Formula & Symmetry & System & Method & Remark & Change of the net moment by a vacancy [μB] \\
\hline
Rb3Ac2AuS4 & P21/c & neutral S vacancy & r2SCAN & - & 0.00 \\
Nd4CuAl3O12 & P-1 & neutral O vacancy & r2SCAN & 4f moments left out & 0.00 \\
HfMgN$_4$Sr$_3$ & Pnna & neutral nitrogen vacancy (V$_{\mathrm{N}}$) & r²SCAN+rVV10 & - & 1 \\
FeMgO$_2$ & Pmma & neutral iron vacancy (V$_{\mathrm{Fe}}$) & r²SCAN+U & - & 6 \\
CuInMg$_2$Te$_4$ & I$\bar{4}$2m & neutral copper vacancy (V$_{\mathrm{Cu}}$) & r2SCAN & - & 0.00 \\
FeGa$_2$S$_4$ & I$\bar{4}$ & neutral gallium vacancy (V$_{\mathrm{Ga}}$) & r2SCAN & - & 0.11 \\
AgKSe & P6$_3$/mmc & neutral potassium vacancy (V$_{\mathrm{K}}$) & r2SCAN & - & 0.00 \\
Ag$_6$O$_7$Si$_2$ & C2/m & neutral oxygen vacancy (V$_{\mathrm{O}}$) & r2SCAN & - & 0.00 \\
N$_2$ScY & Pna2$_1$ & neutral nitrogen vacancy (V$_{\mathrm{N}}$) & r2SCAN & - & 0.00 \\
As$_2$Ba$_3$O$_8$ & R$\bar{3}$m & neutral oxygen vacancy (V$_{\mathrm{O}}$) & r2SCAN & - & 0.00 \\
RbTaTeO6 & P-31c & neutral O vacancy & HSE06 & - & 0.00 \\
AlO$_{12}$Sr$_4$Ti$_3$ & Im$\bar{3}$m & neutral oxygen vacancy (V$_{\mathrm{O}}$) & r2SCAN & - & 1.05 \\
Mg$_3$O$_8$V$_2$ & Cmce & neutral oxygen vacancy (Vac$_{\mathrm{O}}$) & PBEsol & - & 0.00 \\
CdHg$_2$S$_3$ & Cc & neutral cadmium vacancy (V$_{\mathrm{Cd}}$) & r²SCAN+rVV10 & - & 0.00 \\
O3-NiO$_2$ & - & neutral oxygen vacancy (V$_{\mathrm{O}}$) & r²SCAN+U & - & 0.00 \\
As$_2$Ca$_4$Se$_5$Sr$_2$Zn$_2$ & R$\bar{3}$m & neutral selenium vacancy (V$_{\mathrm{Se}}$) & r²SCAN+rVV10 & - & 0.00 \\
Ba$_2$CuPd & R3m & neutral copper vacancy (V$_{\mathrm{Cu}}$) & r²SCAN+rVV10 & - & 0.14 \\
AlBiO$_4$ & I4$_1$md & neutral oxygen vacancy (V$_{\mathrm{O}}$) & r2SCAN & - & 0.00 \\
Bi12RuO20 & R3 & neutral Bi vacancy & r2SCAN & unsure & 0.00 \\
C$_6$Hf$_5$Nb$_4$ & C2/m & neutral carbon vacancy (V$_{\mathrm{C}}$) & r2SCAN & - & 0.00 \\
CoNdOsSi$_2$ & I$\bar{4}$m2 & neutral neodymium vacancy (V$_{\mathrm{Nd}}$) & r2SCAN & 4f moments left out & 0.00 \\
Ba3BiO5 & P21 & neutral Ba vacancy & r²SCAN+rVV10 & - & 0.00 \\
Ba$_2$Cu$_2$S$_5$Th & C2/m & neutral sulfur vacancy (V$_{\mathrm{S}}$) & r2SCAN & - & 0.00 \\
Li4Ca4Si2S5 & R-3m & neutral S vacancy & r2SCAN & - & 0.00 \\